Ti6IrHg in Pm-3 by r2SCAN -> Ti 3d orbital occupancy per atom 3.0, titanium 3d band centre (filled states only, Fermi level at zero) -1.27 eV, Ir 5d orbital occupancy per atom 7.9, iridium 5d band centre (filled states only, Fermi level at zero) -3.10 eV, Hg 5d orbital occupancy per atom 9.7, mercury 5d band centre (filled states only, Fermi level at zero) -8.20 eV
Sr3Os2O10 in C2/m by r2SCAN -> Os 5d orbital occupancy per atom 4.8, osmium 5d band centre (filled states only, valence band top at zero) -6.18 eV, O 2p orbital occupancy per atom 4.9, oxygen 2p band centre (filled states only, valence band top at zero) -3.20 eV
YbYAgS3 in C2/m by r2SCAN -> Ag 4d orbital occupancy per atom 9.8, silver 4d band centre (filled states only, Fermi level at zero) -5.03 eV, Yb 5d orbital occupancy per atom 1.5, Yb 4f orbital occupancy per atom 13.7, ytterbium 4f band centre (filled states only, Fermi level at zero) -0.10 eV, Y 4d orbital occupancy per atom 1.8
Y3Ga4Al7 in C2/m by r2SCAN -> Y 4d orbital occupancy per atom 2.3, yttrium 4d band centre (filled states only, Fermi level at zero) -2.65 eV, Ga 4s orbital occupancy per atom 1.0, gallium 4s band centre (filled states only, Fermi level at zero) -7.48 eV, Ga 4p orbital occupancy per atom 2.4, gallium 4p band centre (filled states only, Fermi level at zero) -3.83 eV
Zr3ZnAl in Cmcm by r2SCAN -> Zr 4d orbital occupancy per atom 3.2, zirconium 4d band centre (filled states only, Fermi level at zero) -1.65 eV, Zn 3d orbital occupancy per atom 9.9, zinc 3d band centre (filled states only, Fermi level at zero) -7.34 eV, Al 3p orbital occupancy per atom 2.6, aluminum 3p band centre (filled states only, Fermi level at zero) -2.36 eV
WMo3 in Cm by r2SCAN -> W 5d orbital occupancy per atom 4.8, tungsten 5d band centre (filled states only, Fermi level at zero) -3.09 eV, Mo 4d orbital occupancy per atom 5.2, molybdenum 4d band centre (filled states only, Fermi level at zero) -3.02 eV
Zr2Pd2Cu2InGa in P-4m2 by r2SCAN -> Zr 4d orbital occupancy per atom 3.1, zirconium 4d band centre (filled states only, Fermi level at zero) -2.47 eV, Pd 4d orbital occupancy per atom 9.2, palladium 4d band centre (filled states only, Fermi level at zero) -3.65 eV, Cu 3d orbital occupancy per atom 9.7, copper 3d band centre (filled states only, Fermi level at zero) -3.22 eV
La2Pt4Zn3Sn in P-4m2 by r2SCAN -> La 5d orbital occupancy per atom 2.1, lanthanum 5d band centre (filled states only, Fermi level at zero) -2.86 eV, La 4f orbital occupancy per atom 0.2, lanthanum 4f band centre (filled states only, Fermi level at zero) -2.08 eV, Pt 5d orbital occupancy per atom 9.2, platinum 5d band centre (filled states only, Fermi level at zero) -3.40 eV
Mg3BiSb in P3m1 by r²SCAN+rVV10 -> Sb 5p orbital occupancy per atom 4.9, antimony 5p band centre (filled states only, valence band top at zero) -2.62 eV
NaGdTiO4 in Pbcm by r2SCAN -> Gd 5d orbital occupancy per atom 1.2, gadolinium 5d band centre (filled states only, valence band top at zero) -2.19 eV, Gd 4f orbital occupancy per atom 7.1, gadolinium 4f band centre (filled states only, valence band top at zero) -2.12 eV, Ti 3d orbital occupancy per atom 2.0, titanium 3d band centre (filled states only, valence band top at zero) -3.02 eV
Ba2UO4 in Pbam by r²SCAN+U -> O 2p orbital occupancy per atom 5.0, oxygen 2p band centre (filled states only, valence band top at zero) -3.95 eV
Sc2Pd12Ge7 in P-6 by r2SCAN -> Ge 4p orbital occupancy per atom 2.9, germanium 4p band centre (filled states only, Fermi level at zero) -4.06 eV